DFT results

AgAuPt3 (P-1, #2) by EAM (force field) -> volume 15 Å³/atom
1T-NbS2, atomically thin sheet, 1 layer by r2SCAN -> density of states within about 0.2 eV of the Fermi level 0.579 states/eV per atom
AlInCdO4 (Imma, #74) by PBE (remark: doubtful) -> hole mass (harmonic mean over directions) 1.441 m_e
MoZrS4 (P-6m2, #187) by r2SCAN -> density of states within about 0.4 eV of the Fermi level 0.149 states/eV per atom
GaAl2As2P (Cm), (010) surface, 10.0 Å film by PBE -> mean distance to the nearest neighbour 2.398 Å, distance between the film's outermost nuclei 8.537 Å, shortest distance between two atoms 2.338 Å
(001)-oriented tetragonal rutile SnO2 surface, 9.6 Å film by PW91 -> computed band gap 0.7 eV; vs measured: bulk SnO2 (P42/mnm): band gap 3.5 eV (approximate)
Nb2Cr2CN (P21/m), (010) surface, 9.1 Å film by PBEsol (remark: doubtful: a missing or small moment may come from starting with too little spin, or none) -> work function 4.0 eV
Ga5AlAs6 (R3), neutral As-on-Al antisite, 48-atom cell by r2SCAN+rVV10 (remark: doubtful) -> net spin moment of the cell 0.000 μB
(101)-oriented Mn2B surface (I4/mcm, #140), 8.0 Å film by PBE (remark: doubtful) -> surface energy 3.5 J/m2
BiSb3Se2Te4 (Cm, #8), neutral Sb-site vacancy (V(Sb)) (site 3 of 3), 30-atom cell by revPBE+D3(BJ) (remark: doubtful) -> net spin moment of the cell 0.402 μB, largest spin moment on one atom 0.027 μB
InGaAlAs3 (P3m1), (11-20) surface, 4.1 Å film by revPBE -> surface energy 0.4 J/m2
(001)-oriented FeSb2 surface (Pnnm, #58), 4.7 Å film by PET-OMat-S (machine-learned potential) -> surface energy 0.8 J/m2